Simulation summary

LAK run on tetragonal SnPb in P4/mmm finished: density of states within about 0.4 eV of the Fermi level = 0.497 states/eV per atom, shear modulus (Hill average) = 8.33 GPa, Young's modulus (Hill average) = 23.12 GPa, Poisson's ratio (Hill average) = 0.388, longitudinal speed of sound in a polycrystal = 2.340 km/s, transverse speed of sound in a polycrystal = 1.001 km/s
r2SCAN+SOC run on monoclinic Sc4PAsBi2 in P2/m finished: density of states within about 0.4 eV of the Fermi level = 0.291 states/eV per atom
PBEsol+SOC run on monoclinic Fe6CoNi2Pd3 in C2/m finished: density of states within about 0.4 eV of the Fermi level = 0.843 states/eV per atom, largest spin moment on one atom = 2.694 μB, largest orbital moment on one atom, in size = 0.065 μB
HISS+SOC run on orthorhombic BaSrPt2Ni2 in Imm2 finished: density of states within about 0.4 eV of the Fermi level = 0.338 states/eV per atom, energy of mixing from SrPtNi and BaPtNi in the Imma structure = 14.91 meV/atom